Computed values

Within HSE, the (C_i–H_i) defect complex in cubic C [Fd-3m] (net magnetization 0 μB (q = +1), 1 μB (q = 0)) (remark: such energies were too low in their lab check) is found to have an E_em for electron capture at q = +1 (vertical, if radiative) of 4.09 eV, an E_opt (vertical), electron photoionization to the conduction band from charge 0 of 4.31 eV, a vertical emission energy for radiative capture of a hole by the defect in charge state 0 of 0.99 eV and a vertical absorption energy for exciting a valence band electron to the defect at charge +1 of 1.21 eV.